Within r²SCAN, Ta2W3N5 in Amm2 (at 2.5 GPa) is found to have a longest distance from W to its first shell of neighbours of 2.216 Å and a change in volume of -0.648 %.
VW2S3Se3 in No. 8 (ε_biax = -1.5% in the (100) plane) was studied in r2SCAN+D3(BJ), where its longest distance from W to its first shell of neighbours equals 2.539 Å and its strain normal to the (100) plane equals 0.893 %.
WAlO4 in Cmmm (+0.75% biaxial strain in the (001) plane) was studied in r²SCAN, where its longest distance from W to its first shell of neighbours equals 2.007 Å and its strain normal to the (001) plane equals -0.473 %.
Within r²SCAN, W2TaHfC4 in No. 12 (ε_biax = -0.8% in the (001) plane) is found to have a longest distance from W to its first shell of neighbours of 2.361 Å and a strain normal to the (001) plane of 0.464 %.
W4BC in No. 13 (ε_biax = +1.5% in the (100) plane) was studied in r²SCAN, where its longest distance from W to its first shell of neighbours equals 2.182 Å and its strain normal to the (100) plane equals -1.247 %.
W2Mo2S2Te5Se in Cm (-1.5% biaxial strain in the (001) plane) was studied in HSE06+D3, where its longest distance from W to its first shell of neighbours equals 2.700 Å and its strain normal to the (001) plane equals 0.961 %.
Within r²SCAN, VMo3WC5 in No. 38 (uniaxially strained by -2% along [001]) is found to have a longest distance from W to its first shell of neighbours of 2.186 Å and a mean transverse strain of 0.484 %.
Within r²SCAN, V3WO8 in No. 65 is found to have a longest distance from W to its first shell of neighbours of 1.936 Å.
Within HSE06, WMnSr2O6 in No. 14 (ε_biax = +1.6% in the (100) plane) (remark: not the ground state) is found to have a longest distance from W to its first shell of neighbours of 1.923 Å and a strain normal to the (100) plane of -1.220 %.
ordered W0.75Mo0.25S2 in No. 44 (pressurized to 2 GPa) was studied in r2SCAN+D3(BJ), where its longest distance from W to its first shell of neighbours equals 2.399 Å and its change in volume equals -3.526 %.
W3TaSe8 in No. 25 (ε_biax = +1.6% in the (010) plane) was studied in r2SCAN+D3(BJ), where its longest distance from W to its first shell of neighbours equals 2.551 Å and its strain normal to the (010) plane equals -0.631 %.
Within r²SCAN, WGeO4 in Pnna (-1% biaxial strain in the (001) plane) is found to have a longest distance from W to its first shell of neighbours of 2.080 Å and a strain normal to the (001) plane of 0.771 %.